Si-I, C_i center, charge +1, C2v symmetry / RPBE at r2SCAN's lattice / d(C–Si) (shortest bond at the defect, 64-site cell): 1.778 Å